Computed values

formula & space group & case & method & result \\
\hline
Mg3CdCu2 & P4/mmm & - & PET-OMAD-S (machine-learned potential) & wavenumber of the lowest-lying optical phonon at the Brillouin zone centre (negative if imaginary) 77.94 cm^-1 \\
stannite Cu2HgSnSe4 & I-42m & - & PET-MAD-S 1.6+D3(BJ) (machine-learned potential) & wavenumber of the lowest-lying optical phonon at the Brillouin zone centre (negative if imaginary) 37.11 cm^-1 \\
ScIrCoGa & F-43m & - & DFT (PBEsol) & wavenumber of the lowest-lying optical phonon at the Brillouin zone centre (negative if imaginary) 177.6 cm^-1; dimensionless electron–phonon coupling λ_el-ph 0.045; electronic MFP λ_e (T = 300 K) 53.06 nm \\
MgCu4Sn & F-43m & +2% biaxial strain in the (001) plane & PET-OMAD-S (machine-learned potential) & wavenumber of the lowest-lying optical phonon at the Brillouin zone centre (negative if imaginary) 61.32 cm^-1 \\
Si5C2Ge3 & R3m & - & r2SCAN meta-GGA & wavenumber of the lowest-lying optical phonon at the Brillouin zone centre (negative if imaginary) 70.36 cm^-1 \\
MgPt2Ga & I4/mmm & - & DFT (PBEsol) & wavenumber of the lowest-lying optical phonon at the Brillouin zone centre (negative if imaginary) 65.80 cm^-1; ρ_ph(300 K) in the ab plane 8.006 μΩ·cm; phonon contribution to the c-axis resistivity at 300 K 3.191 μΩ·cm; dimensionless electron–phonon coupling λ_el-ph 0.222; electronic MFP λ_e (T = 300 K) 26.86 nm \\
InSc3Ag2 & P4/mmm & - & r2SCAN meta-GGA & wavenumber of the lowest-lying optical phonon at the Brillouin zone centre (negative if imaginary) 75.11 cm^-1 \\
CdY2ScN & P4/mmm & - & PET-OMAD-S (machine-learned potential) & wavenumber of the lowest-lying optical phonon at the Brillouin zone centre (negative if imaginary) 104.0 cm^-1 \\